Relaxed structures from a DFT study of the reaction W-O + NH3 → W-NH2 + H-O of one molecule with one W-O bond in amorphous WO3

They can include metastable forms, forms that only their symmetry keeps from distorting, and reference structures, such as a clean host or a free molecule. Many lattices were held, and may come from another functional. Learned potentials proposed many of the starting structures, and made any amorphous part.

A cell of the film with the gas or its products, at a minimum along the reaction's path (3 H, 1 N, 81 O and 27 W atoms), relaxed in r2SCAN+rVV10:
112
Lattice="13.3709 -1.4436 -0.6375 -1.4466 11.2492 -0.8458 -0.6031 -0.8131 14.2125" pbc="T T T"
O 10.317 9.304 -0.855
W 4.908 8.272 -0.666
O 6.716 4.418 -0.552
O 1.591 6.658 -0.594
O -0.36 8.374 -0.235
O 11.931 4.629 -0.107
O 5.686 6.937 0.018
W 1.388 8.791 -0.05
O 3.266 8.409 0.209
O 5.764 9.697 0.162
W 7.085 0.274 0.363
O 1.383 10.516 0.519
O 1.888 1.886 0.647
O 4.404 2.738 0.604
W 3.623 1.139 1.202
O 5.279 0.406 1.295
O 7.924 1.101 1.577
O 1.254 8.239 1.934
O 6.132 7.176 2.76
O 3.274 1.39 2.948
O 3.323 9.694 3.191
W 1.709 9.196 3.396
O 0.702 10.719 3.539
W 6.056 6.917 4.432
O 3.048 3.3 4.508
O 4.308 5.856 4.556
O 6.765 5.203 4.732
W 2.422 1.369 4.781
O 1.56 8.234 4.91
O 0.817 1.815 5.137
O 7.606 7.712 5.091
O 4.981 8.397 5.146
W 3.471 4.63 5.597
O 1.89 5.711 5.56
O -0.559 6.845 6.012
O 7.752 3.044 6.225
O 3.271 1.195 6.262
O 5.058 4.086 6.381
W 6.975 4.518 6.536
W 1.044 7.1 6.501
O 8.378 5.768 6.671
O 5.821 6.619 6.78
O 3.154 7.525 7.021
W 7.987 7.641 7.008
W 4.797 8.221 6.986
O 2.613 4.117 7.229
O 9.512 8.37 7.18
O 6.711 8.93 7.272
O 0.752 8.817 7.386
O 4.38 9.959 7.537
O 8.073 0.349 7.918
O 1.068 6.023 8.071
H 9.351 1.727 8.405
O 11.743 4.397 8.407
O 7.013 4.508 8.447
H 9.531 3.367 8.459
W -0.097 9.92 8.6
O 0.366 3.424 8.741
W 1.744 4.416 8.842
O 7.624 7.017 8.832
O 0.128 -0.304 8.865
H 10.757 2.404 8.962
N 9.739 2.501 8.963
O 4.968 7.806 8.997
O 5.183 1.153 9.051
W 6.919 0.122 9.16
O 2.669 0.151 9.246
O -1.28 8.517 9.158
O 2.998 2.957 9.441
O 9.542 5.5 9.54
O 3.267 5.677 9.493
W 11.329 5.675 9.466
O 7.393 1.816 9.969
W 7.414 5.59 9.979
W 3.704 1.417 10.066
W 4.18 6.957 10.333
O 5.67 5.657 10.443
O 2.769 8.257 10.372
O 0.494 9.94 10.369
O 7.643 -0.716 10.536
O 9.878 0.73 10.814
O 1.36 4.743 10.83
O 7.925 4.058 10.946
O 10.857 7.456 10.924
W 8.816 2.4 10.999
O 8.539 9.21 10.976
O 4.362 -0.21 11.176
W 2.174 9.753 11.341
O 4.829 2.355 11.449
O 2.368 1.487 11.539
O 7.852 6.698 11.456
O -1.235 6.521 11.649
O 10.305 3.38 11.658
O 5.09 7.709 11.843
W 9.387 7.733 11.863
W 9.303 -0.351 12.227
O 3.167 6.227 12.156
O 1.079 8.42 12.45
O -0.167 0.582 12.453
O 8.305 1.54 12.479
W 1.929 4.792 12.541
O 3.508 9.542 12.536
W 11.103 4.758 12.705
O 9.739 5.871 12.902
W 1.247 1.341 13.003
O 0.895 3.168 13.001
O 3.384 3.846 13.154
O 7.797 -0.874 13.303
W 4.868 2.53 13.274
O 2.772 -0.149 13.426
O 10.414 0.06 13.434
O 5.768 0.906 13.557

A cell of the film with the gas or its products, at a minimum along the reaction's path (3 H, 1 N, 81 O and 27 W atoms), relaxed in r2SCAN+rVV10:
112
Lattice="13.3709 -1.4436 -0.6375 -1.4466 11.2492 -0.8458 -0.6031 -0.8131 14.2125" pbc="T T T"
W 4.888 8.322 -0.71
O 10.379 9.225 -0.697
O 6.693 4.452 -0.577
O 1.593 6.701 -0.601
O 12.097 4.463 -0.297
O -0.373 8.369 -0.231
W 1.375 8.819 -0.052
O 5.681 6.992 -0.031
O 5.776 9.749 0.079
W 7.125 0.314 0.236
O 3.258 8.46 0.189
O 1.385 10.551 0.517
O 4.408 2.772 0.556
O 1.91 1.944 0.66
O 5.303 0.456 1.233
W 3.647 1.163 1.191
O 7.969 1.144 1.444
O 1.248 8.271 1.93
O 6.173 7.165 2.771
O 3.327 1.419 2.944
O 3.314 9.727 3.194
W 1.696 9.236 3.39
O 2.143 -0.485 4.361
W 6.071 6.94 4.447
O 3.091 3.332 4.507
O 4.33 5.883 4.567
W 2.443 1.409 4.764
O 6.792 5.247 4.793
O 1.529 8.284 4.907
O 0.84 1.874 5.104
O 7.606 7.769 5.117
O 4.976 8.421 5.129
O 1.901 5.748 5.542
W 3.481 4.663 5.608
O -0.573 6.842 5.945
O 3.273 1.218 6.253
O 7.758 3.105 6.301
O 5.06 4.142 6.424
W 1.012 7.117 6.476
W 6.977 4.574 6.614
O 8.364 5.852 6.749
O 5.807 6.68 6.806
O 3.115 7.576 6.998
W 7.955 7.72 7.028
W 4.758 8.269 6.967
O 2.584 4.138 7.212
O 9.467 8.466 7.224
O 6.668 8.998 7.278
O 0.672 8.812 7.393
O 4.343 10.02 7.473
O 8.014 0.412 7.737
O 1.02 6.035 8.04
H 9.401 1.924 8.352
O 11.626 4.399 8.407
O 7.003 4.579 8.511
W -0.151 9.942 8.6
O 0.324 3.444 8.717
W 1.703 4.433 8.822
O 0.064 -0.299 8.863
O 7.577 7.13 8.901
W 6.924 0.183 9.029
O 5.131 1.167 9.021
H 10.722 2.718 9.031
O 4.893 7.889 8.981
O 2.608 0.164 9.239
N 9.851 2.217 9.225
O -1.353 8.531 9.188
O 2.95 2.973 9.417
O 3.219 5.719 9.451
W 11.267 5.685 9.477
O 9.476 5.536 9.64
O 7.356 1.931 9.766
H 10.382 0.678 9.957
W 3.668 1.437 10.043
W 7.346 5.723 10.028
W 4.089 7.023 10.301
O 2.669 8.292 10.34
O 7.74 -0.597 10.382
O 5.595 5.748 10.423
O 0.424 9.977 10.371
O 10.478 0.036 10.712
W 8.715 2.655 10.764
O 1.333 4.771 10.806
O 7.715 4.135 11.091
O 10.868 7.386 11.072
O 4.308 -0.18 11.155
O 8.508 9.001 11.164
W 2.114 9.797 11.331
O 4.799 2.396 11.401
O 2.343 1.525 11.539
O 10.26 3.476 11.526
O -1.199 6.517 11.614
O 7.809 6.644 11.584
O 5.036 7.776 11.79
O 8.601 1.401 12.03
O 3.132 6.279 12.122
W 9.418 7.594 12.061
W 9.448 -0.465 12.152
O 1.038 8.455 12.447
O -0.171 0.6 12.496
W 1.903 4.825 12.52
O 3.473 9.582 12.493
W 11.147 4.726 12.647
W 1.236 1.386 13.017
O 0.871 3.217 12.994
O 9.736 5.764 13.022
O 3.369 3.896 13.114
O 7.801 -0.815 13.164
W 4.848 2.567 13.232
O 2.741 -0.12 13.42
O 10.428 -0.019 13.455
O 5.769 0.948 13.463

A cell of the film after the reaction (3 H, 1 N, 81 O and 27 W atoms), relaxed in r2SCAN+rVV10:
112
Lattice="13.3709 -1.4436 -0.6375 -1.4466 11.2492 -0.8458 -0.6031 -0.8131 14.2125" pbc="T T T"
O 11.036 0.719 -0.677
W 4.875 8.337 -0.704
O 6.683 4.461 -0.582
O 1.575 6.703 -0.618
O 10.311 9.161 -0.64
O 12.111 4.445 -0.314
O -0.39 8.371 -0.238
W 1.358 8.829 -0.064
O 5.658 6.999 -0.029
O 5.74 9.756 0.113
O 3.235 8.465 0.183
W 7.088 0.324 0.272
O 4.348 2.785 0.525
O 1.349 10.558 0.497
O 1.839 1.919 0.597
O 5.251 0.471 1.237
W 3.597 1.179 1.157
O 7.925 1.153 1.486
O 1.227 8.285 1.921
O 6.154 7.213 2.754
O 3.246 1.449 2.902
O 3.285 9.742 3.192
W 1.667 9.25 3.383
O 2.114 -0.47 4.348
W 6.054 6.973 4.428
O 3.066 3.351 4.481
O 4.315 5.906 4.54
W 2.411 1.427 4.741
O 6.779 5.28 4.759
O 1.497 8.296 4.901
O 0.813 1.893 5.102
O 7.587 7.799 5.103
O 4.953 8.449 5.121
O 1.894 5.766 5.534
W 3.472 4.68 5.578
O -0.588 6.838 5.949
O 3.258 1.237 6.221
O 7.756 3.126 6.242
O 5.055 4.152 6.379
W 0.997 7.126 6.474
W 6.971 4.588 6.573
O 8.352 5.872 6.717
O 5.788 6.697 6.786
O 3.097 7.602 6.996
W 7.944 7.736 7.014
W 4.744 8.283 6.957
O 2.592 4.149 7.193
O 9.458 8.479 7.21
O 6.655 9.013 7.268
O 0.644 8.823 7.385
O 4.346 10.026 7.502
O 8.044 0.426 7.776
O 1.023 6.036 8.032
H 9.329 1.903 8.322
O 11.638 4.464 8.374
O 6.985 4.585 8.469
W -0.153 9.973 8.591
O 0.345 3.438 8.713
W 1.721 4.434 8.807
O 0.065 -0.253 8.87
O 7.563 7.134 8.879
O 5.157 1.152 9.016
H 10.698 2.679 8.969
O 4.898 7.889 8.974
W 6.973 0.146 9.073
N 9.725 2.415 9.114
O 2.622 0.175 9.228
O -1.37 8.59 9.201
O 2.98 2.981 9.399
O 3.214 5.73 9.45
W 11.262 5.722 9.466
O 9.473 5.591 9.614
O 7.337 1.863 9.859
W 3.7 1.441 10.023
W 7.353 5.71 9.994
W 4.109 7.021 10.296
O 2.684 8.303 10.336
O 7.815 -0.645 10.408
O 5.597 5.741 10.407
O 0.431 9.996 10.361
W 8.767 2.624 10.742
O 10.558 -0.027 10.773
O 1.334 4.77 10.797
H 11.52 -0.186 10.86
O 7.762 4.118 11.011
O 10.839 7.414 11.111
O 4.317 -0.171 11.154
O 8.449 8.984 11.231
W 2.116 9.798 11.318
O 4.81 2.405 11.392
O 2.354 1.544 11.527
O 10.294 3.447 11.506
O -1.212 6.538 11.601
O 7.789 6.604 11.573
O 5.034 7.779 11.799
O 8.675 1.363 12.052
O 3.12 6.296 12.115
W 9.374 7.571 12.089
W 9.442 -0.457 12.219
O -0.23 0.701 12.36
O 1.027 8.459 12.434
W 1.909 4.848 12.504
O 3.46 9.588 12.502
W 11.155 4.719 12.639
W 1.212 1.397 12.963
O 0.886 3.219 12.992
O 9.718 5.715 13.011
O 3.373 3.916 13.096
O 7.766 -0.819 13.215
W 4.837 2.579 13.219
O 2.717 -0.118 13.396
O 5.747 0.962 13.486

A cell of the film after the gas was taken out (81 O and 27 W atoms), relaxed in r2SCAN+rVV10:
108
Lattice="13.3709 -1.4436 -0.6375 -1.4466 11.2492 -0.8458 -0.6031 -0.8131 14.2125" pbc="T T T"
O 10.318 9.331 -0.897
W 4.89 8.258 -0.651
O 1.561 6.646 -0.611
O 6.698 4.401 -0.488
O -0.38 8.365 -0.259
O 11.901 4.599 -0.184
W 1.371 8.779 -0.051
O 5.665 6.924 0.039
O 3.24 8.387 0.217
O 5.748 9.688 0.166
W 7.047 0.258 0.346
O 1.369 10.504 0.52
O 1.863 1.855 0.638
O 4.362 2.733 0.619
W 3.601 1.129 1.211
O 5.266 0.402 1.313
O 7.969 1.079 1.501
O 1.215 8.238 1.933
O 6.155 7.226 2.793
O 3.252 1.386 2.952
O 3.338 9.641 3.155
W 1.719 9.177 3.395
O 0.75 10.72 3.582
O 3.106 3.294 4.517
W 6.076 6.957 4.464
O 4.334 5.878 4.575
O 6.793 5.242 4.75
W 2.494 1.367 4.828
O 1.589 8.212 4.907
O 7.624 7.748 5.132
O 4.995 8.429 5.183
O 0.909 1.809 5.269
W 3.514 4.633 5.606
O 1.918 5.699 5.568
O -0.536 6.847 6.004
O 7.784 3.072 6.203
O 3.414 1.185 6.264
O 5.097 4.101 6.388
W 7.02 4.54 6.541
W 1.066 7.081 6.504
O 8.405 5.796 6.703
O 5.836 6.646 6.806
O 3.166 7.535 7.044
W 4.806 8.239 7.022
W 7.999 7.669 7.052
O 2.654 4.112 7.234
O 9.525 8.392 7.242
O 6.72 8.954 7.318
O 0.782 8.805 7.388
O 7.931 0.318 7.64
O 4.394 9.978 7.584
O 1.066 5.995 8.069
O 11.66 4.323 8.363
O 7.008 4.516 8.465
W -0.099 9.864 8.614
O 0.412 3.364 8.709
W 1.758 4.389 8.835
O 0.174 -0.308 8.881
O 7.631 7.022 8.86
W 6.969 0.193 9.03
O 4.973 7.821 9.03
O 5.287 1.22 9.113
O -1.279 8.455 9.124
O 2.733 0.131 9.248
O 3.032 2.94 9.447
W 11.284 5.604 9.416
O 3.266 5.677 9.492
O 9.498 5.442 9.582
O 7.764 1.919 9.683
W 7.403 5.574 9.988
W 3.728 1.399 10.077
W 4.177 6.945 10.345
O 7.761 -0.587 10.431
O 2.755 8.251 10.375
O 0.484 9.938 10.371
O 5.655 5.661 10.453
O 1.362 4.715 10.82
O 9.865 0.864 10.928
O 10.835 7.447 10.878
O 8.539 9.238 10.935
W 8.728 2.422 11.141
O 7.816 4.072 11.054
O 4.375 -0.22 11.201
W 2.172 9.739 11.345
O 2.397 1.485 11.54
O 4.852 2.364 11.478
O 7.833 6.729 11.458
O 10.263 3.423 11.574
O -1.242 6.501 11.598
W 9.381 7.732 11.834
O 5.074 7.696 11.866
W 9.209 -0.392 12.177
O 3.149 6.219 12.159
O -0.154 0.567 12.427
O 8.047 1.617 12.526
W 1.913 4.781 12.537
O 1.06 8.411 12.45
O 3.477 9.506 12.561
W 11.093 4.772 12.656
O 9.735 5.89 12.882
W 1.255 1.32 12.996
O 0.901 3.147 12.999
O 7.671 -0.912 13.186
O 3.374 3.855 13.172
W 4.842 2.537 13.298
O 2.764 -0.16 13.427
O 10.184 0.052 13.489
O 5.7 0.889 13.579

A cell of the film after the reaction (3 H, 1 N, 81 O and 27 W atoms), relaxed in r2SCAN+rVV10:
112
Lattice="13.3709 -1.4436 -0.6375 -1.4466 11.2492 -0.8458 -0.6031 -0.8131 14.2125" pbc="T T T"
O 10.377 9.086 -0.821
W 5.003 8.416 -0.716
O 1.698 6.755 -0.553
O 10.917 0.499 -0.482
O 12.112 4.264 -0.511
O -0.273 8.327 -0.158
O 6.68 4.52 -0.089
O 5.779 7.075 -0.037
W 1.516 8.829 -0.033
O 3.356 8.505 0.231
O 5.874 9.805 0.151
W 7.06 0.366 0.341
O 1.441 10.577 0.544
O 4.385 2.805 0.642
O 1.92 1.936 0.651
W 3.608 1.148 1.234
O 5.321 0.525 1.327
O 7.973 1.161 1.525
O 1.33 8.367 2.003
O 5.999 7.402 2.681
O 3.26 1.455 2.965
O 3.28 9.88 3.338
W 1.681 9.32 3.5
W 5.989 7.076 4.344
O 2.095 -0.417 4.412
O 2.953 3.429 4.443
O 6.703 5.351 4.542
O 4.242 6.023 4.496
W 2.365 1.486 4.79
O 7.575 7.818 4.974
O 1.523 8.397 5.048
O 0.765 1.941 5.15
O 4.973 8.57 5.137
W 3.458 4.743 5.523
O 1.882 5.827 5.601
O 7.759 3.119 5.907
O -0.548 7.057 6.136
O 5.082 4.156 6.166
O 3.237 1.36 6.259
W 6.999 4.577 6.296
O 8.384 5.826 6.455
W 1.067 7.178 6.626
O 5.846 6.746 6.689
W 8.017 7.693 6.879
O 3.224 7.648 7.044
W 4.858 8.35 6.972
O 9.556 8.434 6.959
O 2.757 4.216 7.22
O 6.806 9.029 7.175
O 1.025 -0.435 7.498
O 0.96 8.744 7.744
H 11.004 8.914 7.866
O 1.043 5.949 8.091
O 6.947 4.525 8.209
W 0.217 10.382 8.172
O 8.215 0.717 8.279
O 5.999 -1.161 8.514
O 11.437 3.207 8.638
O 7.749 6.997 8.675
O 0.709 3.239 8.805
W 1.906 4.45 8.85
O 5.118 7.893 8.958
N -1.49 10.205 9.019
O -1.373 7.334 9.116
O 5.476 1.331 9.235
H -1.48 8.317 9.175
O 2.838 0.559 9.291
O 9.422 5.126 9.292
W 7.136 0.112 9.435
O 3.292 5.862 9.449
O 3.356 3.207 9.519
W 11.149 4.629 9.514
W 7.46 5.497 9.761
H -1.574 10.271 10.034
W 4.033 1.706 10.237
O 0.784 9.95 10.184
O 5.726 5.706 10.302
W 4.314 7.055 10.287
O 2.97 8.402 10.379
O 8.09 -0.941 10.51
O 7.72 3.947 10.791
O 1.496 4.775 10.836
O 7.368 1.433 10.85
O 11.012 7.212 10.998
O 8.782 9.048 10.973
O 4.553 -0.032 11.249
O 10.272 3.606 11.226
O 8.012 6.535 11.264
W 2.24 9.884 11.264
O 9.824 0.914 11.419
W 8.708 2.523 11.523
O 5.031 2.632 11.606
O 2.613 1.704 11.656
O -1.012 6.176 11.656
O 5.242 7.757 11.821
W 9.529 7.475 11.891
O 3.233 6.351 12.137
W 9.406 -0.646 12.336
O 0.018 0.69 12.341
W 2.034 4.916 12.549
O 1.136 8.503 12.492
W 11.351 4.766 12.637
O 3.566 9.583 12.585
O 9.825 5.677 12.914
W 1.382 1.458 13.012
O 1.012 3.272 13.047
O 7.753 -0.764 13.175
O 8.408 2.597 13.187
O 3.474 4.028 13.246
O 2.818 -0.087 13.421
W 4.901 2.689 13.476
O 5.792 1.034 13.578

A cell of the film after the reaction (3 H, 1 N, 81 O and 27 W atoms), relaxed in r2SCAN+rVV10:
112
Lattice="13.3709 -1.4436 -0.6375 -1.4466 11.2492 -0.8458 -0.6031 -0.8131 14.2125" pbc="T T T"
O 10.786 8.927 -0.896
O 10.49 6.306 -0.83
W 5.187 8.567 -0.487
O 12.494 4.371 -0.442
O -0.26 8.408 -0.437
W 1.483 8.855 -0.246
O 3.411 8.567 -0.027
O 1.997 1.991 0.128
O 8.435 7.875 0.208
O 5.726 7.184 0.315
O 6.002 10.019 0.279
O 1.406 10.571 0.302
W 7.248 0.598 0.394
O 4.418 2.88 0.632
W 3.666 1.207 0.957
O 5.321 0.534 1.215
O 7.889 1.467 1.694
O 1.44 8.329 1.732
O 3.111 1.493 2.654
O 6.226 7.715 2.761
O 3.546 9.771 2.938
W 1.933 9.296 3.192
O 2.397 -0.434 4.242
O 3.237 3.434 4.275
O 4.482 6.103 4.414
W 6.174 7.254 4.386
O 6.963 5.556 4.511
W 2.63 1.504 4.596
O 1.826 8.35 4.723
O 1.06 1.889 5.13
O 7.731 8.029 5.069
O 5.108 8.684 5.234
W 3.721 4.753 5.374
O 2.118 5.832 5.365
O -0.351 6.898 5.696
O 8.065 3.269 5.792
O 3.635 1.321 5.977
O 5.342 4.178 6.005
W 7.241 4.679 6.229
W 1.221 7.202 6.248
O 8.602 5.971 6.454
O 5.976 6.782 6.693
W 8.172 7.783 6.936
O 2.961 4.3 7.042
O 3.306 7.69 7.008
W 4.96 8.345 7.051
O 9.687 8.533 7.124
O 0.807 8.865 7.162
O 6.907 9.049 7.367
O 1.213 6.109 7.828
O 4.592 10.029 7.817
O 0.589 3.421 8.126
O 7.158 4.602 8.096
O 12.029 3.937 8.248
O 8.061 0.777 8.544
W 1.835 4.488 8.542
W 0.056 9.807 8.574
O 7.879 7.023 8.747
O 2.796 0.082 9.035
O 5.292 1.322 9.02
O 5.216 7.792 9.044
O -1.048 8.246 9.039
O 9.762 5.314 9.125
W 11.537 5.304 9.132
O 0.215 -0.357 9.189
O 2.986 2.924 9.219
O 3.496 5.668 9.275
W 6.84 0.281 9.598
H 6.143 9.267 9.619
W 7.729 5.479 9.745
H 9.986 -1.437 9.762
W 3.674 1.423 9.891
O 0.783 9.817 10.222
O 7.974 3.702 10.33
O 5.99 5.653 10.324
W 4.417 6.778 10.296
O 1.311 4.8 10.423
O 3.074 8.155 10.454
H 11.482 -1.379 10.561
N 10.465 -1.402 10.658
O 7.718 -1.057 10.766
O 4.566 -0.233 10.958
O 7.101 1.418 11.018
O 2.234 1.357 11.281
O 8.446 6.168 11.297
W 2.525 9.769 11.283
O 4.582 2.354 11.377
O -1.267 6.546 11.497
O 10.263 3.482 11.572
O 9.481 0.934 11.747
W 8.626 2.524 11.655
O 3.335 5.708 11.813
O 5.136 7.459 11.991
O -0.258 0.561 12.146
O 7.76 8.568 12.092
W 1.851 4.781 12.194
W 9.611 -0.953 12.302
O 1.269 8.506 12.281
O 0.385 3.312 12.403
O 3.927 9.663 12.418
W 1.004 1.612 12.596
W 11.271 4.667 12.644
O 2.822 3.421 13.012
W 8.761 7.204 12.99
O 10.984 -0.667 13.237
W 4.67 2.596 13.199
O 8.082 2.953 13.203
O 3.205 -0.192 13.295
O 1.083 5.935 13.3
O 5.576 4 13.427
O 8.044 -0.402 13.485
O 5.847 1.201 13.567

A cell of the film after the reaction (3 H, 1 N, 81 O and 27 W atoms), relaxed in r2SCAN+rVV10:
112
Lattice="12.829 -0.6131 0.3698 -0.6221 13.4066 -0.1375 0.381 -0.1346 13.0715" pbc="T T T"
O 5.06 -0.038 0.214
O 6.382 2.142 0.278
O 1.425 8.707 0.373
O 5.109 10.591 0.496
O 8.873 7.302 0.648
O 8.866 1.258 0.727
W 7.974 2.936 0.836
W 10.128 8.436 0.838
W 10.295 0.036 0.863
O -0.167 10.839 0.997
O 1.984 6.105 1.067
O 6.26 7.404 1.333
O 10.96 12.159 1.348
O 3.88 8.359 1.404
O 7.018 4.532 1.502
O 2.868 11.62 1.502
W 5.666 1.122 1.84
W 2.246 7.614 1.81
O 8.365 12.245 1.94
O 9.738 9.717 2.032
O 11.145 7.458 2.173
O 9.329 3.374 2.251
W 5.495 8.96 2.337
O 7.084 9.867 2.371
O 4.229 1.994 2.531
W 6.493 5.973 2.477
O 4.976 12.994 2.556
O 10.634 0.893 2.689
O 7.033 1.866 2.671
O 0.816 8.309 2.779
W 11.584 11.171 2.823
O 4.486 10.301 3.095
O -0.089 12.816 3.139
O 4.968 5.396 3.28
W 8.28 11.079 3.304
W 3.211 11.686 3.386
W 10.27 2.438 3.514
O 2.934 7.004 3.453
O 3.097 0.038 3.634
O 7.772 6.223 3.575
O 5.601 7.978 3.743
O 11.79 9.508 3.721
O 10.077 11.605 3.813
W 11.885 7.631 3.858
O 1.888 10.765 3.938
O 11.823 3.227 4.084
O 12.205 5.821 4.227
W 3.372 1.747 4.341
W 3.296 5.428 4.44
O 7.251 11.884 4.389
O 3.764 3.55 4.522
O 1.554 5.004 4.513
O 10.237 7.461 4.732
O 8.62 9.557 4.652
O 1.645 1.96 4.817
O 9.286 2.119 4.862
O 4.162 12.118 4.961
H 0.379 9.563 5.203
O -0.144 8.742 5.288
W 12.336 4.478 5.567
O 4.285 1.15 5.704
O 11.965 0.37 5.83
O 3.587 9.22 5.838
O 3.705 5.998 5.98
W 9.163 8.426 5.967
O 10.721 4.531 6.146
O 0.153 3.613 6.217
O 11.693 10.93 6.179
W 0.369 1.762 6.33
O 0.107 6.386 6.43
O 7.775 7.565 6.417
O 2 11.376 6.739
W 4.402 12.808 6.692
O 6.555 0.091 7.044
H 10.321 6.202 6.98
O 1.536 0.598 7.08
W 2.95 9.933 7.245
N 10.497 7.167 7.302
O 9.528 9.701 7.278
O 1.493 8.709 7.49
O 4.547 11.167 7.465
W 12.615 7.338 7.806
W 11.135 10.67 7.763
O 3.87 0.091 8.108
O 9.999 12.302 8.087
H 10.036 7.226 8.217
O 11.937 9.08 8.208
O -0.292 12.199 8.3
O 12.307 1.294 8.438
W 1.517 12.812 8.521
O 3.678 9.218 8.919
O 12.467 6.617 9.335
W 11.165 0.196 9.368
O 2.216 11.357 9.35
O 1.858 0.502 9.927
O 9.802 1.081 9.868
O 10.297 10.398 9.9
W 3.211 9.812 10.599
O 11.849 -0.648 10.802
O 1.416 9.251 10.834
O 4.464 11.195 11.113
O 3.945 8.578 11.519
W 10.744 10.953 11.496
O 12.456 10.574 11.866
O 2.436 10.915 12.298
O 10.084 9.518 12.445
O 9.547 12.122 12.411
O 8.975 3.553 12.522
W 0.799 9.799 12.58
O 12.124 8.092 12.841
W 4.257 11.528 12.975
O 11.827 0.855 13.109

A cell of the film with the gas or its products, at a minimum along the reaction's path (3 H, 1 N, 81 O and 27 W atoms), relaxed in r2SCAN+rVV10:
112
Lattice="13.3709 -1.4436 -0.6375 -1.4466 11.2492 -0.8458 -0.6031 -0.8131 14.2125" pbc="T T T"
O 12.461 4.447 -0.922
O 10.415 9.174 -0.949
W 4.887 8.436 -0.718
O 6.426 4.62 -0.595
O -0.408 8.438 -0.617
O 10.878 0.516 -0.536
W 1.284 8.883 -0.257
O 3.202 8.567 0.035
O 5.591 7.101 0.051
O 1.777 1.999 0.179
O 5.693 9.848 0.193
O 1.206 10.624 0.303
W 6.902 0.425 0.443
O 4.263 2.855 0.578
W 3.419 1.23 0.968
O 5.124 0.54 1.264
O 7.779 1.228 1.647
O 1.194 8.368 1.737
O 2.927 1.524 2.691
O 6.634 7.043 2.817
O 3.415 9.745 2.848
W 1.816 9.269 3.184
O 2.286 -0.46 4.289
O 3.248 3.367 4.376
O 4.575 5.902 4.531
W 6.418 6.811 4.483
W 2.608 1.444 4.67
O 1.822 8.315 4.714
O 6.965 5.068 4.817
O 5.398 8.39 5.117
O 7.987 7.521 5.232
O 1.102 1.856 5.357
O 2.053 5.791 5.359
W 3.613 4.702 5.489
H 9.18 9.475 5.602
O -0.357 7.086 5.782
O 3.729 1.199 5.946
W 1.249 7.209 6.308
O 7.716 2.868 6.352
O 5.117 4.13 6.406
N 9.347 9.29 6.592
W 7.036 4.385 6.667
O 8.476 5.578 6.817
O 6.17 6.637 6.794
O 3.457 7.499 6.84
H 10.36 9.252 6.772
W 5.068 8.268 6.938
O 2.667 4.173 7.069
W 8.207 7.46 7.19
O 1.115 8.888 7.271
O 6.989 8.849 7.365
O 4.624 9.988 7.48
O 11.063 4.656 7.849
O 1.14 6.106 7.841
H 10.401 -1.168 7.955
O 9.908 7.257 8.023
O 8.223 0.551 8.359
W 0.075 9.827 8.494
O 0.402 3.523 8.556
O 6.97 4.391 8.564
O 0.19 -0.533 8.721
W 1.786 4.505 8.669
O 7.564 6.922 8.911
O 5.093 7.812 8.927
O 5.263 1.264 9.016
W 10.949 5.907 8.983
O -0.872 8.327 9.027
O 2.715 0.238 9.097
O 3.007 3.034 9.322
O 3.284 5.799 9.327
W 6.955 0.124 9.406
O 9.335 5.385 9.801
W 3.726 1.486 9.932
W 7.378 5.489 10.109
W 4.232 7.003 10.244
O 0.573 10.059 10.244
O 2.868 8.355 10.281
O 5.581 5.647 10.467
O 7.669 -0.961 10.599
O 1.357 4.922 10.605
O 7.164 1.544 10.705
O 10.813 7.451 10.732
O 4.415 -0.102 11.048
O 8.509 9.017 10.964
O -1.381 6.496 11.099
O 7.616 4.003 11.217
O 9.565 0.772 11.302
O 10.137 3.32 11.319
W 2.254 9.853 11.26
O 2.192 1.54 11.405
O 4.639 2.447 11.425
W 8.533 2.419 11.612
O 7.734 6.66 11.562
W 9.43 7.5 11.841
O 5.105 7.756 11.808
O 3.175 6.275 12.035
O -0.519 0.876 12.06
W 11.197 4.685 12.121
W 1.868 4.971 12.341
O 1.105 8.527 12.266
W 9.233 -0.67 12.392
O 3.597 9.612 12.452
W 0.873 1.687 12.622
O 0.509 3.456 12.62
O 9.816 5.714 12.701
O 3.074 3.824 13.085
W 4.682 2.62 13.246
O 7.637 -0.732 13.319
O 2.974 -0.152 13.337
O 8.286 2.246 13.286
O 0.971 6.003 13.46
O 5.684 1.07 13.569
